Simulation summary

[r2SCAN+rVV10] Rb2PdSe2 [Immm]: density = 5.02 g/cm³, energy above competing phases = -53 meV/atom, cohesive energy = 3.35 eV/atom
[r2SCAN meta-GGA] Nb3Co3C [Fd-3m]: density = 8.44 g/cm³, energy above competing phases = 36 meV/atom, cohesive energy = 6.12 eV/atom, states at Fermi level = 0.83 per eV per atom
[r2SCAN meta-GGA] Pd3Al2 [Pnma]: density = 8.67 g/cm³, energy above competing phases = 14 meV/atom, cohesive energy = 4.75 eV/atom, states at Fermi level = 0.32 per eV per atom
[r2SCAN meta-GGA] InSnTe [R-3m]: density = 5.39 g/cm³, energy above competing phases = 14 meV/atom, cohesive energy = 2.95 eV/atom
[r2SCAN meta-GGA] Sc12Ni6Ge [Im-3]: density = 4.48 g/cm³, energy above competing phases = 31 meV/atom, cohesive energy = 4.63 eV/atom, states at Fermi level = 1.16 per eV per atom
[r2SCAN meta-GGA] Ti2MoHg [P4/mmm]: density = 9.54 g/cm³, energy above competing phases = -49 meV/atom, cohesive energy = 4.05 eV/atom, states at Fermi level = 0.77 per eV per atom
[r2SCAN+rVV10] rubidium tetracyanoplatinate [Imma]: density = 3.50 g/cm³, energy above competing phases = 26 meV/atom, cohesive energy = 5.52 eV/atom
[r2SCAN meta-GGA] Ruddlesden-Popper SrLa2Al2O7 [I4/mmm]: density = 6.09 g/cm³, cohesive energy = 6.57 eV/atom
[r2SCAN meta-GGA] Pd14Ru2OTe16 [Amm2], spin-paired calculation: density = 8.86 g/cm³, cohesive energy = 3.62 eV/atom, states at Fermi level = 0.531 per eV per atom
[r2SCAN meta-GGA] Tb5Zn4Tl [R-3m]: density = 8.87 g/cm³, states at Fermi level = 0.933 per eV per atom
[r2SCAN meta-GGA] Hf4N3 [R-3m]: density = 13.55 g/cm³, cohesive energy = 7.38 eV/atom, states at Fermi level = 0.291 per eV per atom
[r2SCAN meta-GGA] MnAl4 [I4/m]: density = 3.65 g/cm³, energy above competing phases = 36 meV/atom, cohesive energy = 3.67 eV/atom, states at Fermi level = 0.44 per eV per atom [experiment: MnAl4 (phase not stated): density = 3.624 g/cm³ (X-ray)]
[r2SCAN+rVV10] AgZn2InTe4 [I-4]: density = 5.86 g/cm³, energy above competing phases = 7 meV/atom, cohesive energy = 2.82 eV/atom
[r2SCAN meta-GGA] ordered Hf0.5Zr2.5C2 [C2/m]: density = 7.30 g/cm³, energy above competing phases = 63 meV/atom, cohesive energy = 7.36 eV/atom, states at Fermi level = 0.41 per eV per atom
[r2SCAN+rVV10] Fe4Co [I4/mmm]: density = 8.23 g/cm³, energy above competing phases = -7 meV/atom, cohesive energy = 5.05 eV/atom, states at Fermi level = 0.40 per eV per atom
[r2SCAN meta-GGA] ZrGa3 [I4/mmm]: density = 7.25 g/cm³, energy above competing phases = 12 meV/atom, cohesive energy = 4.06 eV/atom, states at Fermi level = 0.26 per eV per atom